Simulation summary

Within LDA, the polar Pca2₁ phase of HfO₂ with 6.25 cat.% Al and 6.25 cat.% Nb (epitaxially strained to the (001) plane of the polar phase at 0% biaxial strain, in its own lowest-energy orientation, single Hf₂₈Al₂Nb₂O₆₄ SQS) (remark: not checked against measurements) is found to have a relative energy (polar Pca2_1 film = 0) of 0.0 meV per formula unit.

Within r²SCAN, polar orthorhombic (Pca21) HfO2 with Mg on 6.25% of the cation sites and compensating vacancies on 3.12% of the O sites (clamped to the polar phase's (001) plane at -2% biaxial strain, in its own lowest orientation, one quasi-random Hf30Mg2O62 cell) (remark: not checked against measurements) is found to have a relative energy (polar Pca2_1 film = 0) of -25.9 meV per formula unit.

Within HSE06 on r2SCAN+rVV10 geometries, Mg-doped monoclinic Hf₀.₅Zr₀.₅O₂ (P21/c) with Mg on 6.25% of cation sites and charge-compensating vacancies on 3.12% of O sites (epitaxially strained to the (001) plane of the polar phase at -2% biaxial strain, in its own lowest-energy orientation, single Hf₁₅Zr₁₅Mg₂O₆₂ SQS) (remark: not checked against measurements) is found to have a relative energy (polar Pca2_1 film = 0) of -52.3 meV per formula unit.

Pca2₁ ZrO₂ with 6.25% Ce on the cation sites (epitaxially strained to the (001) plane of the polar phase at +2% biaxial strain, in its own lowest-energy orientation, single Zr₃₀Ce₂O₆₄ SQS) was studied in r²SCAN (remark: not checked against measurements), where its relative energy (polar Pca2_1 film = 0) equals -11.3 meV per formula unit.

Within HSE06 on r2SCAN+rVV10 geometries, ZrO₂ (Pca2₁) (+2% biaxial strain relative to the polar phase's (101) plane, lowest-energy orientation for this phase) (remark: not checked against measurements) is found to have a relative energy (polar Pca2_1 film = 0) of 0.0 meV per formula unit.

antipolar orthorhombic (Pbca) HfO2 with Y on 6.25% of the cation sites and Ta on 6.25% of the cation sites (clamped to the polar phase's (001) plane at +2% biaxial strain, in its own lowest orientation, one quasi-random Hf28Y2Ta2O64 cell) was studied in r²SCAN (remark: not checked against measurements), where its relative energy (polar Pca2_1 film = 0) equals -16.9 meV per formula unit.

Within HSE06 on r2SCAN+rVV10 geometries, Pca2₁ ZrO₂ with 12.5% Ce on the cation sites (epitaxially strained to the (001) plane of the polar phase at -2% biaxial strain, in its own lowest-energy orientation, single Zr₂₈Ce₄O₆₄ SQS) (remark: not checked against measurements) is found to have a relative energy (polar Pca2_1 film = 0) of -20.5 meV per formula unit.

Within HSE06 on r2SCAN+rVV10 geometries, Pca2₁ ZrO₂ with 12.5% Ti on the cation sites (epitaxially strained to the (001) plane of the polar phase at 0% biaxial strain, in its own lowest-energy orientation, single Zr₂₈Ti₄O₆₄ SQS) (remark: not checked against measurements) is found to have a relative energy (polar Pca2_1 film = 0) of 0.0 meV per formula unit.

Within r2SCAN+rVV10, monoclinic (P21/c) HfO2 with Y on 6.25% of the cation sites and Nb on 6.25% of the cation sites (clamped to the polar phase's (001) plane at +2% biaxial strain, in its own lowest orientation, one quasi-random Hf28Y2Nb2O64 cell) (remark: not checked against measurements) is found to have a relative energy (polar Pca2_1 film = 0) of -67.3 meV per formula unit.

HfO₂ in the non-polar Pbcn orthorhombic phase with uncompensated vacancies at 3.12% of the O sites (constrained to polar-phase (111) (ε_biaxial = +2%), own most stable orientation, Hf₃₂O₆₂ per cell) was studied in GGA-PBEsol (remark: not checked against measurements), where its relative energy (polar Pca2_1 film = 0) equals 68.5 meV per formula unit.

Within HSE06 on r2SCAN+rVV10 geometries, the antipolar Pbca phase of ZrO₂ with Ga substituted on 6.25% of the cation sites and 1.56% of the O sites vacant for charge compensation (epitaxially strained to the (001) plane of the polar phase at 0% biaxial strain, in its own lowest-energy orientation, single Zr₃₀Ga₂O₆₃ SQS) (remark: not checked against measurements) is found to have a relative energy (polar Pca2_1 film = 0) of 13.3 meV per formula unit.

Within HSE06 on r2SCAN+rVV10 geometries, tin-doped Hf₀.₅Zr₀.₅O₂, monoclinic P21/c polymorph, 6.25% cation-site doping (epitaxially strained to the (001) plane of the polar phase at 0% biaxial strain, in its own lowest-energy orientation, single Hf₁₅Zr₁₅Sn₂O₆₄ SQS) (remark: not checked against measurements) is found to have a relative energy (polar Pca2_1 film = 0) of -49.3 meV per formula unit.

the tetragonal (P42/nmc) phase of Hf₀.₅Zr₀.₅O₂ doped with Ba on 6.25% of cation sites, with 3.12% of the O sites vacant for charge compensation (epitaxially strained to the (111) plane of the polar phase at +2% biaxial strain, in its own lowest-energy orientation, single Hf₁₅Zr₁₅Ba₂O₆₂ SQS) was studied in r²SCAN (remark: the same calculation in r2SCAN+rVV10 missed its lab check; the polar phase is strongly distorted; the tetragonal cell is distorted, and is tetragonal only on average), where its relative energy (polar Pca2_1 film = 0) equals 12.2 meV per formula unit.

Within LDA, tetragonal (P42/nmc) HfO2 with N on 3.12% of the anion sites and compensating vacancies on 1.56% of the O sites (clamped to the polar phase's (111) plane at 0% biaxial strain, in its own lowest orientation, Hf32O61N2 cell) (remark: the same calculation in r2SCAN+rVV10 missed its lab check; the tetragonal cell is distorted, and is tetragonal only on average) is found to have a relative energy (polar Pca2_1 film = 0) of 45.9 meV per formula unit.

Within LDA, the polar Pca2₁ phase of HfO₂ with 6.25 cat.% La and 6.25 cat.% Nb (epitaxially strained to the (001) plane of the polar phase at -2% biaxial strain, in its own lowest-energy orientation, single Hf₂₈La₂Nb₂O₆₄ SQS) (remark: not checked against measurements) is found to have a relative energy (polar Pca2_1 film = 0) of -23.5 meV per formula unit.

Gd-doped monoclinic HfO₂ (P21/c) with Gd on 6.25% of cation sites and charge-compensating vacancies on 1.56% of O sites (epitaxially strained to the (111) plane of the polar phase at +1% biaxial strain, in its own lowest-energy orientation, single Hf₃₀Gd₂O₆₃ SQS) was studied in GGA-PBEsol (remark: not checked against measurements; the monoclinic phase is strongly distorted), where its relative energy (polar Pca2_1 film = 0) equals 42.0 meV per formula unit.

Within r²SCAN, La-doped orthorhombic Pbcn HfO₂ with 6.25% of cation sites doped and charge-compensating O vacancies on 1.56% of O sites (epitaxially strained to the (001) plane of the polar phase at -2% biaxial strain, in its own lowest-energy orientation, single Hf₃₀La₂O₆₃ SQS) (remark: not checked against measurements) is found to have a relative energy (polar Pca2_1 film = 0) of 4.6 meV per formula unit.

polar orthorhombic HfO₂ (space group 29) with cation-site Gd at 12.5% and compensating O vacancies on 3.12% of the O sublattice (epitaxially strained to the (001) plane of the polar phase at -2% biaxial strain, in its own lowest-energy orientation, single Hf₂₈Gd₄O₆₂ SQS) was studied in GGA-PBEsol (remark: not checked against measurements), where its relative energy (polar Pca2_1 film = 0) equals -23.4 meV per formula unit.

cerium-doped HfO₂, monoclinic P21/c polymorph, 12.5% cation-site doping (epitaxially strained to the (001) plane of the polar phase at +2% biaxial strain, in its own lowest-energy orientation, single Hf₂₈Ce₄O₆₄ SQS) was studied in HSE06 on r2SCAN+rVV10 geometries (remark: not checked against measurements), where its relative energy (polar Pca2_1 film = 0) equals -72.8 meV per formula unit.

Sr-doped monoclinic ZrO₂ (P21/c) with Sr on 6.25% of cation sites and charge-compensating vacancies on 3.12% of O sites (epitaxially strained to the (001) plane of the polar phase at +2% biaxial strain, in its own lowest-energy orientation, single Zr₃₀Sr₂O₆₂ SQS) was studied in LDA (remark: not checked against measurements; the monoclinic phase is strongly distorted), where its relative energy (polar Pca2_1 film = 0) equals -33.8 meV per formula unit.

Within HSE06 on r2SCAN+rVV10 geometries, antipolar orthorhombic (Pbca) ZrO2 with Er on 6.25% of the cation sites and compensating vacancies on 1.56% of the O sites (clamped to the polar phase's (001) plane at +2% biaxial strain, in its own lowest orientation, one quasi-random Zr30Er2O63 cell) (remark: not checked against measurements) is found to have a relative energy (polar Pca2_1 film = 0) of -8.8 meV per formula unit.

Within GGA-PBEsol, tetragonal (P42/nmc) Hf0.5Zr0.5O2 with Sr on 3.12% of the cation sites and compensating vacancies on 1.56% of the O sites (clamped to the polar phase's (001) plane at 0% biaxial strain, in its own lowest orientation, one quasi-random Zr16Hf15SrO63 cell) (remark: the same calculation in r2SCAN+rVV10 missed its lab check; the tetragonal cell is distorted, and is tetragonal only on average) is found to have a relative energy (polar Pca2_1 film = 0) of 36.2 meV per formula unit.

the tetragonal (P42/nmc) phase of Hf₀.₅Zr₀.₅O₂ doped with Ba on 3.12% of cation sites, with 1.56% of the O sites vacant for charge compensation (epitaxially strained to the (111) plane of the polar phase at 0% biaxial strain, in its own lowest-energy orientation, single Zr₁₆Hf₁₅BaO₆₃ SQS) was studied in r²SCAN (remark: the same calculation in r2SCAN+rVV10 missed its lab check; the tetragonal cell is distorted, and is tetragonal only on average), where its relative energy (polar Pca2_1 film = 0) equals 43.0 meV per formula unit.

Within r²SCAN, Lu-doped orthorhombic Pbcn HfO₂ with 6.25% of cation sites doped and charge-compensating O vacancies on 1.56% of O sites (epitaxially strained to the (001) plane of the polar phase at -2% biaxial strain, in its own lowest-energy orientation, single Hf₃₀Lu₂O₆₃ SQS) (remark: not checked against measurements) is found to have a relative energy (polar Pca2_1 film = 0) of 13.6 meV per formula unit.

Within r²SCAN, the antipolar Pbca phase of Hf₀.₅Zr₀.₅O₂ with Sc substituted on 12.5% of the cation sites and 3.12% of the O sites vacant for charge compensation (epitaxially strained to the (001) plane of the polar phase at -2% biaxial strain, in its own lowest-energy orientation, single Hf₁₄Zr₁₄Sc₄O₆₂ SQS) (remark: not checked against measurements; the polar phase is strongly distorted) is found to have a relative energy (polar Pca2_1 film = 0) of -34.7 meV per formula unit.

tin-doped ZrO₂, monoclinic P21/c polymorph, 6.25% cation-site doping (epitaxially strained to the (111) plane of the polar phase at 0% biaxial strain, in its own lowest-energy orientation, single Zr₃₀Sn₂O₆₄ SQS) was studied in HSE06 on r2SCAN+rVV10 geometries (remark: not checked against measurements; the monoclinic phase is strongly distorted), where its relative energy (polar Pca2_1 film = 0) equals 0.0 meV per formula unit.

Gd-doped monoclinic Hf₀.₅Zr₀.₅O₂ (P21/c) with Gd on 12.5% of cation sites and charge-compensating vacancies on 3.12% of O sites (epitaxially strained to the (001) plane of the polar phase at 0% biaxial strain, in its own lowest-energy orientation, single Hf₁₄Zr₁₄Gd₄O₆₂ SQS) was studied in LDA (remark: not checked against measurements), where its relative energy (polar Pca2_1 film = 0) equals -6.8 meV per formula unit.

the tetragonal (P42/nmc) phase of Hf₀.₅Zr₀.₅O₂ doped with Er on 6.25% of cation sites, with 1.56% of the O sites vacant for charge compensation (epitaxially strained to the (001) plane of the polar phase at 0% biaxial strain, in its own lowest-energy orientation, single Hf₁₅Zr₁₅Er₂O₆₃ SQS) was studied in r²SCAN (remark: the same calculation in r2SCAN+rVV10 missed its lab check; the tetragonal cell is distorted, and is tetragonal only on average), where its relative energy (polar Pca2_1 film = 0) equals 30.2 meV per formula unit.

Within r²SCAN, monoclinic (P21/c) ZrO2 with La on 12.5% of the cation sites and compensating vacancies on 3.12% of the O sites (clamped to the polar phase's (001) plane at 0% biaxial strain, in its own lowest orientation, one quasi-random Zr28La4O62 cell) (remark: not checked against measurements; the polar phase is strongly distorted) is found to have a relative energy (polar Pca2_1 film = 0) of -2.9 meV per formula unit.

polar orthorhombic HfO₂ (space group 29) with cation-site Sc at 6.25% and compensating O vacancies on 1.56% of the O sublattice (epitaxially strained to the (111) plane of the polar phase at -3% biaxial strain, in its own lowest-energy orientation, single Hf₃₀Sc₂O₆₃ SQS) was studied in GGA-PBEsol (remark: not checked against measurements), where its relative energy (polar Pca2_1 film = 0) equals -1.6 meV per formula unit.

Within r²SCAN, antipolar orthorhombic (Pbca) Hf₀.₅Zr₀.₅O₂ co-doped with 6.25 cat.% La and 6.25 cat.% Ta (epitaxially strained to the (001) plane of the polar phase at 0% biaxial strain, in its own lowest-energy orientation, single Hf₁₄Zr₁₄La₂Ta₂O₆₄ SQS) (remark: not checked against measurements) is found to have a relative energy (polar Pca2_1 film = 0) of -9.7 meV per formula unit.

Within r2SCAN+rVV10, antipolar orthorhombic (Pbca) Hf0.5Zr0.5O2 with Y on 12.5% of the cation sites and compensating vacancies on 3.12% of the O sites (clamped to the polar phase's (001) plane at +2% biaxial strain, in its own lowest orientation, one quasi-random Hf14Zr14Y4O62 cell) (remark: not checked against measurements) is found to have a relative energy (polar Pca2_1 film = 0) of -17.6 meV per formula unit.